Calculated properties

Within BEEF-vdW on rev-vdW-DF2 geometries, an ordered monolayer of the carboxylic acid C5H10O2 (R-COOH → RCOO* + ½ H2, R = butyl) on clean Cu(110) (5.58 molecules/nm², 1 per cell) (remark: this kind of calculation missed its lab check; such changes were mostly too negative; a thicker slab binds a little more weakly) is found to have a change in work function on coating of 0.03 eV.
An ordered monolayer of the carboxylic acid C9H18O2 (R-COOH → RCOO* + ½ H2, R = octyl) on bare (0001) surface of θ-TaN ending in an Ta layer (3.84 molecules/nm², 2 per cell) was studied in optB88-vdW on rev-vdW-DF2 geometries (remark: this kind of calculation missed its lab check; such changes were mostly too negative; noisy by about 0.05 eV; a carboxylate has bent over, and binds through its carbon too), where its change in work function on coating equals -2.31 eV.
Within BEEF-vdW on rev-vdW-DF2 geometries, an ordered monolayer of the thiol C6H5F9S (R-SH → RS* + ½ H2, R = 1H,1H,2H,2H-perfluorohexyl) on clean (100) facet of TiN (3.2 molecules/nm², 2 per cell) (remark: this kind of calculation missed its lab check; such changes were mostly too negative) is found to have a change in work function on coating of 2.11 eV.
Within BEEF-vdW on rev-vdW-DF2 geometries, an ordered monolayer of C6H6O (R-OH → RO* + H*, R = phenyl, H* on a surface anion) on uncoated beta-Ga2O3(010) (1.46 molecules/nm², 1 per cell) (remark: this kind of calculation missed its lab check; such changes were mostly too negative; includes a rearrangement of the surface) is found to have a change in work function on coating (the step in the vacuum level, with no band bending) of -0.13 eV.